Computed values

DFT (r2SCAN) gives O solute at the Σ9(221)[1-10] STGB in bcc W (most stable interstitial site, one solute atom per 0.90 nm²) (remark: this method missed its lab check) a ΔE_seg from a bulk W interstitial site (negative = attractive) of -3.54 eV.